DFT-r2SCAN run on titanium gallium nitride (Ti₃Ga₂N₂) [R-3m], (10-17) face finished: work function = 3.46 eV
DFT-r2SCAN run on orthorhombic Fe₃B [Pnma], (100) face finished: work function = 4.02 eV
DFT-r2SCAN run on intermetallic V₄Mo₃Tc [Pmmm], (201) face finished: work function = 4.08 eV
DFT-r2SCAN run on In₂Zr₆C₃S₆ [R-3], (0001) face finished: work function = 4.26 eV